| Compound | Space group | System | Theory | Result | lab value |
|---|---|---|---|---|---|
| HfMoSi | Pnma, No. 62 | - | DFT (r2SCAN) | ρ 10.19 g cm⁻³; energy above the convex hull of competing phases -64 meV atom⁻¹; cohesive energy 6.32 eV/atom; total density of states (TDOS) at EF 0.38 per eV per atom | - |
| Ba7RhTa16O48 | P-31m, No. 162 | - | r2SCANh | ρ 7.18 g cm⁻³; energy above the convex hull of competing phases 58 meV atom⁻¹ | - |
| CsMgScTe3 | Cmcm, No. 63 | - | r2SCAN+rVV10 | ρ 4.63 g cm⁻³; energy above the convex hull of competing phases 18 meV atom⁻¹; cohesive energy 3.73 eV/atom | - |
| CoAl24B7N32 | P1, No. 1 | - | PBE0 | ρ 3.30 g cm⁻³; energy above the convex hull of competing phases 214 meV atom⁻¹ | - |
| Ti6C5 | C2/m, No. 12 | - | DFT (r2SCAN) | ρ 4.75 g cm⁻³; cohesive energy 6.95 eV/atom; total density of states (TDOS) at EF 0.331 per eV per atom | - |
| Ca5Bi3O | I4/mcm, No. 140 | - | r2SCAN+rVV10 | ρ 5.54 g cm⁻³; energy above the convex hull of competing phases 19 meV atom⁻¹; cohesive energy 3.95 eV/atom; total density of states (TDOS) at EF 0.31 per eV per atom | - |
| LaAl | Cmcm, No. 63 | - | DFT (r2SCAN) | ρ 5.19 g cm⁻³; energy above the convex hull of competing phases -20 meV atom⁻¹; cohesive energy 4.23 eV/atom; total density of states (TDOS) at EF 0.35 per eV per atom | density 5.145 g/cm³ (X-ray density) |
| Ag3Cd | I4/mmm | - | r2SCAN+rVV10 | ρ 10.31 g cm⁻³; energy above the convex hull of competing phases -4 meV atom⁻¹; cohesive energy 2.77 eV/atom; total density of states (TDOS) at EF 0.26 per eV per atom | - |
| Hf36Al18BN18 | P-6m2 | no spin | DFT (r2SCAN) | ρ 10.52 g cm⁻³; cohesive energy 6.42 eV/atom; total density of states (TDOS) at EF 0.319 per eV per atom | - |
| La3SmFe4O12 | Pm, No. 6 | - | r2SCAN+U | ρ 6.74 g cm⁻³; energy above the convex hull of competing phases 5 meV atom⁻¹ | - |
| skutterudite Co2Sn3Se3 | - | - | DFT (r2SCAN) | ρ 7.11 g cm⁻³; energy above the convex hull of competing phases -4 meV atom⁻¹; cohesive energy 3.70 eV/atom | - |
| Rh36PtSn23 | R3 | - | DFT (r2SCAN) | ρ 10.34 g cm⁻³; energy above the convex hull of competing phases 102 meV atom⁻¹; cohesive energy 4.92 eV/atom; total density of states (TDOS) at EF 0.39 per eV per atom | - |
| Hg8Cd3WTe8S4 | Cm, No. 8 | - | DFT (r2SCAN) | ρ 7.10 g cm⁻³; energy above the convex hull of competing phases 216 meV atom⁻¹; cohesive energy 2.06 eV/atom; total density of states (TDOS) at EF 0.16 per eV per atom | - |
| PdRh2Se4 | Fd-3m, No. 227 | - | DFT (r2SCAN) | ρ 7.42 g cm⁻³; energy above the convex hull of competing phases 2 meV atom⁻¹; cohesive energy 4.06 eV/atom; total density of states (TDOS) at EF 0.46 per eV per atom | - |
| Zr2Cr4Si5 | Ibam | - | DFT (r2SCAN) | ρ 5.70 g cm⁻³; energy above the convex hull of competing phases 18 meV atom⁻¹; cohesive energy 4.91 eV/atom; total density of states (TDOS) at EF 0.47 per eV per atom | - |
| Cu13Si2 | P-1 | - | DFT (r2SCAN) | ρ 8.46 g cm⁻³; energy above the convex hull of competing phases 28 meV atom⁻¹; cohesive energy 4.02 eV/atom; total density of states (TDOS) at EF 0.27 per eV per atom | - |
| Bi2MgTe4 | R-3m, No. 166 | - | rev-vdW-DF2 | ρ 6.94 g cm⁻³; energy above the convex hull of competing phases 4 meV atom⁻¹ | - |
| Np3Ni8Zn | R-3m, No. 166 | - | DFT (r2SCAN) | ρ 11.96 g cm⁻³; energy above the convex hull of competing phases 27 meV atom⁻¹; cohesive energy 4.58 eV/atom; total density of states (TDOS) at EF 0.70 per eV per atom | - |
| MnW7(P2O7)8 | P-1 | - | r2SCAN+U | ρ 4.32 g cm⁻³; energy above the convex hull of competing phases 7 meV atom⁻¹ | - |
| Ni4PdPt3 | P4/mmm, No. 123 | - | DFT (r2SCAN) | ρ 14.73 g cm⁻³; energy above the convex hull of competing phases 14 meV atom⁻¹; cohesive energy 5.06 eV/atom; total density of states (TDOS) at EF 1.08 per eV per atom | - |
| Be5Te3Se2 | I-4m2, No. 119 | - | r2SCAN+rVV10 | ρ 4.82 g cm⁻³; energy above the convex hull of competing phases 34 meV atom⁻¹; cohesive energy 3.86 eV/atom | - |
| Y2RhSi2 | C2/m | - | r2SCAN+rVV10 | ρ 5.75 g cm⁻³; energy above the convex hull of competing phases -3 meV atom⁻¹; cohesive energy 5.87 eV/atom; total density of states (TDOS) at EF 0.40 per eV per atom | - |
| Zn4Cr3Sb(P2O7)4 | P1, No. 1 | - | r2SCAN+U | ρ 4.07 g cm⁻³; energy above the convex hull of competing phases 83 meV atom⁻¹ | - |
| Mg2CdZnO4 | I-42m | - | r2SCAN+rVV10 | ρ 4.75 g cm⁻³; energy above the convex hull of competing phases 118 meV atom⁻¹; cohesive energy 4.39 eV/atom | - |
| V6CrSi | Pm-3 | - | DFT (r2SCAN) | ρ 6.20 g cm⁻³; energy above the convex hull of competing phases 24 meV atom⁻¹; cohesive energy 4.76 eV/atom; total density of states (TDOS) at EF 0.53 per eV per atom | - |
| CuCdAlTe3 | Cm, No. 8 | - | r2SCAN+rVV10 | ρ 5.52 g cm⁻³; energy above the convex hull of competing phases 16 meV atom⁻¹; cohesive energy 3.21 eV/atom | - |
| Ge2SiSe6 | I-42d | - | r2SCAN+rVV10 | ρ 4.50 g cm⁻³; energy above the convex hull of competing phases -1 meV atom⁻¹; cohesive energy 3.61 eV/atom | - |
| LaNiRhIn | Pmma | - | DFT (r2SCAN) | ρ 8.46 g cm⁻³; energy above the convex hull of competing phases 30 meV atom⁻¹; total density of states (TDOS) at EF 0.67 per eV per atom | - |
| L12 NdPt3 | - | - | DFT (r2SCAN) | ρ 16.67 g cm⁻³; energy above the convex hull of competing phases 71 meV atom⁻¹; total density of states (TDOS) at EF 0.65 per eV per atom | - |
| Zr2ZnN | P63/mmc, No. 194 | - | DFT (r2SCAN) | ρ 6.67 g cm⁻³; energy above the convex hull of competing phases 113 meV atom⁻¹; cohesive energy 5.47 eV/atom; total density of states (TDOS) at EF 0.38 per eV per atom | - |
| Ti4SnO10 | P42/mnm, No. 136 | - | r2SCAN+rVV10 | ρ 4.88 g cm⁻³; energy above the convex hull of competing phases 25 meV atom⁻¹; cohesive energy 6.51 eV/atom | - |
| CdZnSn2Sb4 | I-4, No. 82 | - | r2SCAN+rVV10 | ρ 5.73 g cm⁻³; energy above the convex hull of competing phases 4 meV atom⁻¹; cohesive energy 2.70 eV/atom | - |